Computed values

r2SCAN shifted to the HSE06 gap predicts that Li5NbO5 (C2/c, no. 15) has an optical absorption edge at 1 μm⁻¹ (direct transitions only) of 5.76 eV, a calculated onset–gap separation (E_onset − E_gap) of 0.22 eV, an optical absorption edge at 10 μm⁻¹ (direct transitions only) of 6.06 eV, a direct absorption coefficient at 589 nm of 0.00 per μm and an ideal solar cell efficiency η (thickness L = 0.5 μm, direct absorption) of 0.0 %.

r2SCAN+rVV10 shifted to the HSE06 gap gives CsYSe2 (P6_3/mmc, no. 194) an optical absorption edge at 1 μm⁻¹ (direct transitions only) of 3.48 eV, a calculated onset–gap separation (E_onset − E_gap) of 0.79 eV, an optical absorption edge at 10 μm⁻¹ (direct transitions only) of 3.60 eV, a direct absorption coefficient at 589 nm of 0.00 per μm and an ideal solar cell efficiency η (thickness L = 0.5 μm, direct absorption) of 1.0 %.

r2SCAN shifted to the HSE06 gap predicts that reznitskyite (CaMgVO4F) has an optical absorption edge at 1 μm⁻¹ (direct transitions only) of 5.51 eV, a calculated onset–gap separation (E_onset − E_gap) of 0.02 eV, an optical absorption edge at 10 μm⁻¹ (direct transitions only) of 5.66 eV, a direct absorption coefficient at 589 nm of 0.00 per μm and an ideal solar cell efficiency η (thickness L = 0.5 μm, direct absorption) of 0.0 %.

r2SCAN+U shifted to the HSE06 gap predicts that cobalt metagermanate (R-3, no. 148) has an optical absorption edge at 1 μm⁻¹ (direct transitions only) of 4.25 eV, a calculated onset–gap separation (E_onset − E_gap) of 0.32 eV, an optical absorption edge at 10 μm⁻¹ (direct transitions only) of 5.02 eV, a direct absorption coefficient at 589 nm of 0.00 per μm and an ideal solar cell efficiency η (thickness L = 0.5 μm, direct absorption) of 0.0 %.

r2SCAN+rVV10 shifted to the HSE06 gap gives Rb3OCl (Pnma, no. 62) an optical absorption edge at 1 μm⁻¹ (direct transitions only) of 2.94 eV, a calculated onset–gap separation (E_onset − E_gap) of 0.29 eV, an optical absorption edge at 10 μm⁻¹ (direct transitions only) of 4.40 eV, a direct absorption coefficient at 589 nm of 0.00 per μm and an ideal solar cell efficiency η (thickness L = 0.5 μm, direct absorption) of 4.7 %.

r2SCAN+rVV10 shifted to the HSE06 gap predicts that Pb2(HF2)F3 (Cmcm, no. 63) has an optical absorption edge at 1 μm⁻¹ (direct transitions only) of 5.93 eV, a calculated onset–gap separation (E_onset − E_gap) of 0.71 eV, an optical absorption edge at 10 μm⁻¹ (direct transitions only) of 6.19 eV, a direct absorption coefficient at 589 nm of 0.00 per μm and an ideal solar cell efficiency η (thickness L = 0.5 μm, direct absorption) of 0.0 %.

r2SCAN shifted to the HSE06 gap gives PrTa3O9 (P2_1/m, no. 11) (remark: 4f levels left out) an optical absorption edge at 1 μm⁻¹ (direct transitions only) of 4.97 eV, a calculated onset–gap separation (E_onset − E_gap) of 0.20 eV, an optical absorption edge at 10 μm⁻¹ (direct transitions only) of 5.13 eV, a direct absorption coefficient at 589 nm of 0.00 per μm and an ideal solar cell efficiency η (thickness L = 0.5 μm, direct absorption) of 0.0 %.

r2SCAN shifted to the HSE06 gap gives lithium pyrophosphate (P2_1/c, no. 14) an optical absorption edge at 1 μm⁻¹ (direct transitions only) of 8.49 eV, a calculated onset–gap separation (E_onset − E_gap) of 0.75 eV, an optical absorption edge at 10 μm⁻¹ (direct transitions only) of 9.33 eV, a direct absorption coefficient at 589 nm of 0.00 per μm and an ideal solar cell efficiency η (thickness L = 0.5 μm, direct absorption) of 0.0 %.

r2SCAN+rVV10 shifted to the HSE06 gap gives K2DyTmS4 (P2/m, no. 10) (remark: 4f levels left out) an optical absorption edge at 1 μm⁻¹ (direct transitions only) of 3.95 eV, a calculated onset–gap separation (E_onset − E_gap) of 0.72 eV, an optical absorption edge at 10 μm⁻¹ (direct transitions only) of 4.04 eV, a direct absorption coefficient at 589 nm of 0.00 per μm and an ideal solar cell efficiency η (thickness L = 0.5 μm, direct absorption) of 0.1 %.

r2SCAN shifted to the HSE06 gap gives La2TeF4 (R-3m, no. 166) an optical absorption edge at 1 μm⁻¹ (direct transitions only) of 3.22 eV, a calculated onset–gap separation (E_onset − E_gap) of 0.00 eV, an optical absorption edge at 10 μm⁻¹ (direct transitions only) of 3.50 eV, a direct absorption coefficient at 589 nm of 0.00 per μm and an ideal solar cell efficiency η (thickness L = 0.5 μm, direct absorption) of 2.7 %.

r2SCAN+rVV10 shifted to the HSE06 gap predicts that Rb5KH6 (C2/m, no. 12) has an optical absorption edge at 1 μm⁻¹ (direct transitions only) of 3.97 eV, a calculated onset–gap separation (E_onset − E_gap) of 0.00 eV, an optical absorption edge at 10 μm⁻¹ (direct transitions only) of 4.15 eV, a direct absorption coefficient at 589 nm of 0.00 per μm and an ideal solar cell efficiency η (thickness L = 0.5 μm, direct absorption) of 0.0 %.

r2SCAN+U shifted to the HSE06 gap gives MnScPaO6 (P312, no. 149) an optical absorption edge at 1 μm⁻¹ (direct transitions only) of 3.79 eV, a calculated onset–gap separation (E_onset − E_gap) of 0.17 eV, an optical absorption edge at 10 μm⁻¹ (direct transitions only) of 3.93 eV, a direct absorption coefficient at 589 nm of 0.00 per μm and an ideal solar cell efficiency η (thickness L = 0.5 μm, direct absorption) of 0.3 %.